Calculated properties

At the MS-B86bl level, Co4GeSi (space group P4/mmm) (remark: doubtful: it includes the strain energy of another functional's geometry) shows an energy of formation of 0.01 eV per atom.

According to SevenNet-0 (machine-learned potential), CrNi2Al (space group P42/mmc) has a volume of 12.1 Å³ per atom.

According to PET-MAD-S 1.6 (machine-learned potential), Fr2PdF5 (space group P4/mmm) has a volume of 22.0 Å³ per atom.

According to rVV10, C10H4Bi2S2 (space group P21/c) (+2% biaxial strain in the (001) plane, other dimensions held) has a calculated band gap of 0.00 eV.